Computed values

[r2SCAN+rVV10//rev-vdW-DF2] elementary step CH3OH* → CH3O* + H* at the Al/Sc-terminated (111) surface of Al3Sc (remark: not checked against measurements): ΔE_rxn (species adsorbed separately) = -1.37 eV